{"compound": "non-crystalline HfO2 with 6.7 surface OH groups per square nanometer", "system": "reaction [C6H5N]H* + Y(MeCp)3 → [C6H5N]Y(MeCp)2* + MeCpH (Y(MeCp)3 = tris(methylcyclopentadienyl)yttrium) at a full inhibitor layer of aniline (bound by aniline + OH* → C6H6N* + H2O; 4.2 per nm²), 1.19 nm² periodic slab model", "method": "optB88-vdW//r2SCAN+rVV10", "remark": "not checked against measurements; from a constrained structure, not a true saddle; one patch of a glass that a learned potential made", "ETS relative to the separated reactants [eV]": 2.58, "activation energy from the adsorbed state [eV]": 3.68}
{"compound": "pristine (100) surface of TiN", "system": "reaction C2H5S* + H2 → C2H6S + H* at a full inhibitor layer of diethyl sulfide (bound by Et2S → C2H5S* + C2H5*; 2.2 per nm²), cell footprint 1.78 nm², gas pressure set to 10 Pa", "method": "transition-state theory on rev-vdW-DF2//r2SCAN+rVV10", "remark": "r2SCAN+rVV10 missed its lab check on layers' densities and losses", "log10(r_net / s⁻¹) per site at 150 °C, competing reactions neglected": -11.4, "log10(r_net / s⁻¹) per site at 250 °C, competing reactions neglected": -7.9, "log10(r_net / s⁻¹) per site at 350 °C, competing reactions neglected": -5.5, "log10(r_net / s⁻¹) per site at 450 °C, competing reactions neglected": -3.8}
{"compound": "α-cristobalite SiO2(101) with 4.9 Si-H per nm²", "system": "reaction HfCp(NMe2)3 → Hf(C5H5)(NMe2)2* + NMe2* (opening one of the surface's Si-O bonds; HfCp(NMe2)3 = (cyclopentadienyl)tris(dimethylamido)hafnium), 1.63 nm² cell", "method": "r2SCAN+rVV10", "Bader charge of the reacting Si atom at the transition state [e]": 3.25, "Bader charge of the reacting O atom at the transition state [e]": -1.56, "Bader charge of the reacting Hf atom at the transition state [e]": 2.42, "Bader charge of the reacting N atom at the transition state [e]": -1.39}
{"compound": "bare W(110)", "system": "reaction [C6H5FN]* + MoCl5 → Cl* + [C6H5FN]MoCl4* at a full inhibitor layer of FC6H4NH2 (bound by FC6H4NH2 → C6H5NF* + ½ H2; 2.7 per nm²), 1.48 nm² cell, gas at 10 Pa", "method": "transition-state theory on optB88-vdW//r2SCAN+rVV10", "remark": "not checked against measurements; each molecule is taken to wait as the bound ion; from a constrained structure, not a true saddle; the adsorbed precursor is ionized, so this holds only at about one per cell; the product can fall back, so it assumes a further step that takes 1 s; with estimated vibrations", "log10(r_net / s⁻¹) per site at 250 °C, competing reactions neglected": -0.2, "log10(r_net / s⁻¹) per site at 400 °C, competing reactions neglected": -1.9, "log10(r_net / s⁻¹) per site at 550 °C, competing reactions neglected": -4.2}
{"compound": "clean (0001) facet of Ru", "system": "bis(ethylcyclopentadienyl)ruthenium adsorbed on a full inhibitor layer of benzoic acid (bound by PhCOOH → C7H5O2* + ½ H2; 1.9 per nm²), less one molecule per cell,, 1.57 nm² periodic slab model", "method": "r2SCAN+rVV10", "remark": "the inhibitors move aside, over an unknown barrier", "closest approach of the molecule's C to any surface Ru atom [Å]": 2.12, "minimum adsorbate–surface Ru–Ru distance [Å]": 2.56, "height of the precursor Ru atom above the topmost heavy atom of the undisturbed layer [Å]": 0.0, "q_Bader of the adsorbed molecule [e]": -0.25}
{"compound": "bare Cu(111)", "system": "reaction Mn(iPr-amd)2 → C16H33MnN4* + H* (by C-H scission; Mn(iPr-amd)2 = bis(N,N'-diisopropylacetamidinato)manganese), 1.48 nm² cell", "method": "RPBE//r2SCAN+rVV10", "remark": "r2SCAN+rVV10 missed its lab check on barriers; crowded by its periodic images", "ETS relative to the separated reactants [eV]": 2.92}
{"compound": "clean (110) facet of Mo", "system": "inhibitor layer of pinacolborane (bound by HBpin → BC6H12O2* + ½ H2), 1.54 nm² periodic slab model", "method": "r2SCAN+rVV10", "remark": "this method missed its lab check on layers' densities and losses", "saturation packing density, limited by available sites or by a loss of over 1.5 eV in energy gain relative to the first molecule [molecules per nm²]": 2.6}